Computed values

Task: estimate the r²SCAN+rVV10 result for a bilayer of GaSe-type In2SSe (S-In-In-Se from the bottom) on InSe in AbbA AbbA stacking (sites lettered from the bottom, anions in capitals, strained to a common lattice) (remark: not checked against measurements).
Answer: relative stacking energy (AbbA BccB set to zero) 89.04 meV per unit cell, perpendicular distance between facing atomic planes of neighbouring layers 3.832 Å and electrostatic potential offset between vacuum plateaus (top minus bottom) 190.2 mV

Q: What does HSE06-D3(BJ) on r²SCAN+rVV10 geometries give for a parallel bilayer of GaS in AbbA AbbA stacking (registry given bottom first, anions in caps) (remark: not checked against measurements; sensitive to the layer spacing, which this method didn't relax)?
A: The relative stacking energy (AbbA BccB set to zero) is 91.06 meV per unit cell.

Q: What does LDA give for a parallel bilayer of GaSe-type AlTe on InSe midway between AbbA BccB and AbbA CaaC stacking (sites lettered from the bottom, anions in capitals, strained to a common lattice) (remark: not checked against measurements)?
A: The relative stacking energy (AbbA BccB set to zero) is 21.10 meV per unit cell, the perpendicular distance between facing atomic planes of neighbouring layers is 3.248 Å and the electrostatic potential offset between vacuum plateaus (top minus bottom) is 162.9 mV.

Task: estimate the optB86b-vdW result for a parallel bilayer of InSe in AbbA AbbA stacking (registry given bottom first, anions in caps) (remark: not checked against measurements; sensitive to the choice of valence shells).
Answer: relative stacking energy (AbbA BccB set to zero) 92.67 meV per unit cell and perpendicular distance between facing atomic planes of neighbouring layers 3.765 Å